First-principles data

Within Meep, on r²SCAN with the gap of HSE06, PdNiHf2Ge2 (P-4m2, #115) is found to have a wire grid polarizer contrast ratio at 365 nm of 57.2 dB and an optical transmission through the wire-grid polarizer (WGP) at 365 nm of 56 %.
Os2RuZr6 (I4/mmm, #139) (gap: HSE06, wavelength: 365, period: 100, width: 30, height: 150) was studied in Meep, on r²SCAN, where its wire grid polarizer contrast ratio at 365 nm equals 38.3 dB and its optical transmission through the wire-grid polarizer (WGP) at 365 nm equals 65 %.
Within Meep, on r²SCAN, Y5Ge3 (P63/mcm) is found to have a wire grid polarizer contrast ratio at 365 nm of 24.6 dB and an optical transmission through the wire-grid polarizer (WGP) at 365 nm of 65 %.
Within Meep, on r²SCAN, ReW2Ti (Pmma, #51) is found to have a wire grid polarizer contrast ratio at 365 nm of 46.0 dB and an optical transmission through the wire-grid polarizer (WGP) at 365 nm of 61 %.